First-principles data

Sr0.5Ca0.5ZrO3–KNbO3 heterointerface, pseudomorphic on Ba0.5Sr0.5TiO3(001) by a dielectric-dependent hybrid+SOC → hole barrier from the first layer into the second -0.388 eV, computed first layer's gap 5.91 eV, computed second layer's gap 2.94 eV
YN (100)/rhombohedral Al2O3 (01-12) stack by r2SCAN+rVV10 with HSE06 band edges → valence offset (film less substrate) 2.76 eV, conduction offset (film less substrate) -4.37 eV